Task: estimate the HSE06 hybrid DFT result for alpha-Cl2Zn.
Answer: calculated band gap 5.49 eV

Q: What does HSE06 hybrid DFT give for orthorhombic AgNbSe3 (Cmcm)?
A: The calculated band gap is 0.00 eV.

Task: estimate the HSE06 hybrid DFT result for Rb2Li3GaO4 (Ibam).
Answer: calculated band gap 5.32 eV

Task: estimate the r2SCAN meta-GGA result for tetragonal BaLi2Se4Si (I-42m).
Answer: calculated band gap 2.39 eV
Experiment gives it a band gap of 2.47 eV (tetragonal).

Task: estimate the r2SCAN meta-GGA result for Ta4AsSe (P4mm).
Answer: calculated band gap 0.00 eV

Q: What does HSE06 hybrid DFT give for cubic antiperovskite INa3O?
A: The calculated band gap is 3.56 eV.

Q: What does r2SCAN+rVV10 give for monoclinic AlCsS2 (C2/c)?
A: The calculated band gap is 4.14 eV.

Task: estimate the DFT-LDA result for triclinic Cu6Ga4S9 (P1).
Answer: calculated band gap 0.68 eV

Task: estimate the HSE06 hybrid DFT result for tetragonal CaCs2F4 (I4/mmm).
Answer: calculated band gap 8.30 eV

Q: What does r2SCAN meta-GGA give for rock-salt NpSb?
A: The calculated band gap is 0.00 eV.

Task: estimate the HSE06 hybrid DFT result for CaSnSe2 (R-3m).
Answer: calculated band gap 1.44 eV

Task: estimate the r2SCAN meta-GGA result for GdNiSb (F-43m).
Answer: calculated band gap 0.45 eV